Calculated properties

amorphous In-Ga-Zn oxide (In:Ga:Zn = 1:4:1), O atom (bonded to 2 In and 2 Ga; to 1 In and 2 Ga without the defect; 2.99 Å from the defect) at interstitial H (charge -1; as a hydroxyl; nearest metals Ga at 2.4 Å, Ga at 2.7 Å, In at 2.8 Å, In at 3.0 Å and Ga at 3.1 Å) by HSE06 on r2SCAN geometries (remark: such values missed their lab check; a learned potential made the glass; metals trap two of the electrons, and in HSE06 such forms are almost never as stable as charge +1) -> C_Q (e²qQ/h) of ¹⁷O 2.30 MHz
amorphous In-Ga-Zn-O (In:Ga:Zn = 5:1:6), O atom (bonded to 2 In and 1 Ga; to 3 In and 1 Ga without the defect; 2.38 Å from the defect) at interstitial H (charge +1; as a hydroxyl; nearest metals In at 2.5 Å, In at 2.6 Å, In at 2.7 Å, Ga at 2.7 Å and Zn at 3.0 Å) by r2SCAN (remark: such values missed their lab check; a learned potential made the glass; the sign means little, as η is near 1) -> C_Q (e²qQ/h) of ¹⁷O 4.15 MHz, quadrupolar asymmetry parameter ηQ 0.90
amorphous In-Ga-Zn oxide (In:Ga:Zn = 2:1:2), O atom (bonded to 2 In, 1 Ga and 1 Zn; 3.35 Å from the defect) at interstitial H (charge -1; as a hydroxyl; nearest metals In at 2.7 Å, Zn at 2.7 Å, Zn at 2.7 Å, Ga at 2.9 Å and Zn at 3.0 Å) by HSE06 on r2SCAN geometries (remark: such values missed their lab check; a learned potential made the glass; metals trap two of the electrons, and in HSE06 such forms are almost never as stable as charge +1; includes a lasting rearrangement of the glass) -> C_Q (e²qQ/h) of ¹⁷O -3.25 MHz
amorphous In-Ga oxide (In:Ga = 1:2), O atom (bonded to 3 In; 3.10 Å from the defect) at an O vacancy holding one H (charge -1; as H on metal; the missing O was bonded to 3 In and 1 Ga; nearest metals Ga at 1.8 Å, In at 2.2 Å, In at 2.4 Å, In at 2.7 Å and Ga at 2.8 Å) by r2SCAN (remark: such values missed their lab check; a learned potential made the glass; metals trap two of the electrons, and in HSE06 such forms are almost never as stable as charge +1; includes a lasting rearrangement of the glass) -> C_Q (e²qQ/h) of ¹⁷O 5.50 MHz, quadrupolar asymmetry parameter ηQ 0.25
gallium zinc oxide (amorphous, 2 Ga per 1 Zn), O atom (bonded to 2 Ga and 1 Zn at 1.82 to 1.98 Å), melt-quench model no. 6, without defects by r2SCAN with semicore states (remark: such values missed their lab check; a learned potential made the glass) -> C_Q (e²qQ/h) of ¹⁷O 5.73 MHz
amorphous In-Zn oxide (In:Zn = 5:1), O atom (bonded to 3 In; 3.09 Å from the defect) at interstitial H (charge -1; as a hydroxyl; nearest metals Zn at 2.2 Å, In at 2.3 Å, In at 2.6 Å, In at 2.8 Å and In at 3.4 Å) by HSE06 on r2SCAN geometries (remark: such values missed their lab check; a learned potential made the glass; it may ionize in a larger cell; metals trap two of the electrons, and in HSE06 such forms are almost never as stable as charge +1) -> C_Q (e²qQ/h) of ¹⁷O 6.13 MHz
amorphous In-Ga-Zn-O (In:Ga:Zn = 1:2:1), O atom (bonded to 1 In and 2 Ga; to 2 In and 2 Ga without the defect; 3.35 Å from the defect) at an O vacancy (charge +2; the missing O was bonded to 1 In and 2 Ga; nearest metals Ga at 2.1 Å, Ga at 2.3 Å, In at 3.2 Å, In at 3.4 Å and Ga at 3.5 Å) by LAK on r2SCAN geometries (remark: such values missed their lab check; a learned potential made the glass; the structure isn't a minimum in HSE06; includes a lasting rearrangement of the glass) -> C_Q (e²qQ/h) of ¹⁷O 4.52 MHz
gallium zinc oxide (amorphous, 1 Ga per 2 Zn), O atom (bonded to 2 Ga and 1 Zn; 2.82 Å from the defect) at interstitial H (charge -1; as H on metal; nearest metals Zn at 1.7 Å, Ga at 1.7 Å, Ga at 2.7 Å, Zn at 2.8 Å and Zn at 3.1 Å) by LAK on r2SCAN geometries (remark: such values missed their lab check; a learned potential made the glass; usually not the lowest form at this charge) -> C_Q (e²qQ/h) of ¹⁷O 2.99 MHz
indium gallium oxide (amorphous, 1 In per 5 Ga), O atom (bonded to 4 In at 2.08 to 2.55 Å), melt-quench model no. 3, without defects by r2SCAN with semicore states (remark: such values missed their lab check; a learned potential made the glass; the sign means little, as η is near 1) -> C_Q (e²qQ/h) of ¹⁷O -3.95 MHz
gallium zinc oxide (amorphous, 5 Ga per 1 Zn), O atom (bonded to 2 Ga and 1 Zn; 2.99 Å from the defect) at an O vacancy (charge +2; the missing O was bonded to 3 Ga; nearest metals Ga at 2.0 Å, Ga at 2.2 Å, Ga at 2.2 Å, Ga at 3.1 Å and Ga at 3.6 Å) by LAK on r2SCAN geometries (remark: such values missed their lab check; a learned potential made the glass) -> C_Q (e²qQ/h) of ¹⁷O 5.07 MHz
glassy Ga2O3, O atom (bonded to 3 Ga; 2.72 Å from the defect) at an O vacancy (charge 0; the missing O was bonded to 3 Ga; nearest metals Ga at 1.4 Å, Ga at 1.6 Å, Ga at 2.3 Å, Ga at 3.1 Å and Ga at 3.6 Å) by HSE06 on r2SCAN geometries (remark: such values missed their lab check; a learned potential made the glass) -> C_Q (e²qQ/h) of ¹⁷O 5.30 MHz
gallium zinc oxide (amorphous, 1 Ga per 1 Zn), O atom (bonded to 3 Ga at 1.83 to 2.03 Å), melt-quench model no. 3, without defects by r2SCAN with semicore states (remark: such values missed their lab check; a learned potential made the glass) -> C_Q (e²qQ/h) of ¹⁷O 5.07 MHz
gallium zinc oxide (amorphous, 1 Ga per 5 Zn), O atom (bonded to 1 Ga and 2 Zn; to 1 Ga and 3 Zn without the defect; 2.50 Å from the defect) at an O vacancy (charge +2; the missing O was bonded to 2 Ga and 1 Zn; nearest metals Ga at 1.9 Å, Zn at 2.2 Å, Zn at 3.3 Å, Zn at 3.5 Å and Zn at 3.5 Å) by r2SCAN (remark: such values missed their lab check; a learned potential made the glass; includes a lasting rearrangement of the glass) -> C_Q (e²qQ/h) of ¹⁷O 5.62 MHz, quadrupolar asymmetry parameter ηQ 0.64
indium gallium oxide (amorphous, 1 In per 1 Ga), O atom (bonded to 2 In and 1 Ga at 1.91 to 2.11 Å), melt-quench model no. 5, without defects by r2SCAN with semicore states (remark: such values missed their lab check; a learned potential made the glass; the sign means little, as η is near 1) -> C_Q (e²qQ/h) of ¹⁷O 4.15 MHz
indium zinc oxide (amorphous, 2 In per 1 Zn), O atom (of a hydroxyl; neighbours In at 2.13 Å (which has 5 O), Zn at 2.25 Å (4 O), In at 2.28 Å (6 O); H at 1.018 Å; 1.02 Å from the defect) at interstitial H (charge +1; as a hydroxyl; nearest metals In at 2.5 Å, In at 2.6 Å, Zn at 2.7 Å, In at 2.8 Å and Zn at 2.9 Å) by HSE06 on r2SCAN geometries (remark: such values missed their lab check; a learned potential made the glass; the sign means little, as η is near 1) -> C_Q (e²qQ/h) of ¹⁷O 3.65 MHz, quadrupolar asymmetry parameter ηQ 0.72
indium gallium oxide (amorphous, 2 In per 1 Ga), O atom (bonded to 3 In and 1 Ga; 3.40 Å from the defect) at interstitial H (charge +1; as a hydroxyl; nearest metals Ga at 2.4 Å, In at 2.6 Å, Ga at 2.9 Å, In at 2.9 Å and In at 3.1 Å) by HSE06 on r2SCAN geometries (remark: such values missed their lab check; a learned potential made the glass) -> C_Q (e²qQ/h) of ¹⁷O -0.95 MHz
amorphous In-Ga-Zn oxide (In:Ga:Zn = 1:3:6), O atom (bonded to 2 In and 2 Zn at 1.97 to 2.37 Å), defect-free, quenched sample 6 by r2SCAN with semicore states (remark: such values missed their lab check; a learned potential made the glass) -> C_Q (e²qQ/h) of ¹⁷O -1.68 MHz
amorphous In-Ga-Zn-O (In:Ga:Zn = 2:3:1), O atom (bonded to 2 In and 1 Ga; 3.03 Å from the defect) at an O vacancy holding one H (charge +1; as H on metal; the missing O was bonded to 1 In and 2 Ga; nearest metals Ga at 1.8 Å, In at 1.9 Å, Ga at 2.8 Å, Ga at 3.3 Å and Ga at 3.4 Å) by r2SCAN (remark: such values missed their lab check; a learned potential made the glass) -> C_Q (e²qQ/h) of ¹⁷O 4.84 MHz, quadrupolar asymmetry parameter ηQ 0.48
amorphous InGaZnO4, O atom (bonded to 3 In and 1 Zn; 3.48 Å from the defect) at an O vacancy with one H 3.5 Å away (charge -1; as H on metal; the missing O was bonded to 3 In and 1 Ga; the metals nearest to the vacant site are In at 1.6 Å, In at 1.8 Å, In at 2.2 Å, Zn at 3.5 Å and Ga at 3.6 Å) by HSE06 on r2SCAN geometries (remark: such values missed their lab check; a learned potential made the glass; metals trap two of the electrons, and in HSE06 such forms are almost never as stable as charge +1) -> C_Q (e²qQ/h) of ¹⁷O 1.98 MHz
amorphous In-Ga-Zn-O (In:Ga:Zn = 5:1:3), O atom (bonded to 2 In, 1 Ga and 1 Zn at 1.86 to 2.29 Å), melt-quench model no. 6, without defects by r2SCAN with semicore states (remark: such values missed their lab check; a learned potential made the glass; the sign means little, as η is near 1) -> C_Q (e²qQ/h) of ¹⁷O -2.73 MHz
amorphous In-Ga-Zn-O (In:Ga:Zn = 10:1:1), O atom (bonded to 4 In; 3.61 Å from the defect) at an O vacancy with one H 3.1 Å away (charge -1; as H on metal; the missing O was bonded to 4 In; the metals nearest to the vacant site are In at 1.7 Å, In at 1.9 Å, In at 2.2 Å, In at 3.1 Å and In at 3.7 Å) by r2SCAN (remark: such values missed their lab check; a learned potential made the glass; it may ionize in a larger cell; metals trap two of the electrons, and in HSE06 such forms are almost never as stable as charge +1) -> C_Q (e²qQ/h) of ¹⁷O -0.83 MHz, quadrupolar asymmetry parameter ηQ 0.78
amorphous In-Ga-Zn-O (In:Ga:Zn = 1:3:2), O atom (bonded to 1 In, 1 Ga and 2 Zn at 1.83 to 2.15 Å), melt-quench model no. 6, without defects by r2SCAN with semicore states (remark: such values missed their lab check; a learned potential made the glass) -> C_Q (e²qQ/h) of ¹⁷O -2.59 MHz
amorphous In-Ga-Zn oxide (In:Ga:Zn = 2:1:3), O atom (bonded to 2 In and 2 Zn; 3.07 Å from the defect) at an O vacancy holding two H (charge +2; as one H on metal and a hydroxyl; the missing O was bonded to 1 Ga and 3 Zn; nearest metals Zn at 1.9 Å, Zn at 2.0 Å, Zn at 2.3 Å, Ga at 3.1 Å and Zn at 3.4 Å) by r2SCAN (remark: such values missed their lab check; a learned potential made the glass) -> C_Q (e²qQ/h) of ¹⁷O 2.89 MHz, quadrupolar asymmetry parameter ηQ 0.54
amorphous In-Ga-Zn oxide (In:Ga:Zn = 2:1:1), O atom (bonded to 4 In; 3.83 Å from the defect) at interstitial H (charge -1; as a hydroxyl; nearest metals Zn at 2.6 Å, Ga at 2.7 Å, In at 2.7 Å, In at 2.7 Å and Zn at 3.1 Å) by r2SCAN (remark: such values missed their lab check; a learned potential made the glass; it may ionize in a larger cell; metals trap two of the electrons, and in HSE06 such forms are almost never as stable as charge +1) -> C_Q (e²qQ/h) of ¹⁷O -2.23 MHz, quadrupolar asymmetry parameter ηQ 0.77